DFT results

At the r²SCAN level, Lu2Ir3Si5 [Ibam] shows a total magnetic moment per atom of 0.0 μB per atom.
At the r²SCAN+D4 level, HfIrTe4 [Pmn21] shows a total magnetic moment per atom of 0.0 μB per atom.
According to r²SCAN, Dy4Se7 [P-4m2] (remark: 4f moments left out) has a total magnetic moment per atom of 0.0 μB per atom.
According to r²SCAN, VBe7Sn8Sb16 [P1] has a total magnetic moment per atom of 0.0 μB per atom.
According to r²SCAN, Mg8In [I4/mmm] has a total magnetic moment per atom of 0.0 μB per atom.
At the HSE level, Y3Cu4W8SbO32 [C2] shows a total magnetic moment per atom of 0.0 μB per atom.
At the r²SCAN+rVV10 level, RbNbO(AsO4)Cl [P4/nmm] shows a total magnetic moment per atom of 0.0 μB per atom.
According to r²SCAN+rVV10, VSb7As24Te48 [Cm] (remark: the magnetic order is undecided) has a total magnetic moment per atom of 0.0 μB per atom.
At the r²SCAN+U level, Ba24RuV7O40 [I-4m2] shows a total magnetic moment per atom of 0.2 μB per atom.
According to r²SCAN, calcite-type InBO3 has a total magnetic moment per atom of 0.0 μB per atom.
At the r²SCANh level, Ga16Al16SbAs31 [Fmm2] shows a total magnetic moment per atom of 0.0 μB per atom.
At the r²SCAN level, V2Cr2C3 [C2/m] shows a total magnetic moment per atom of 0.0 μB per atom.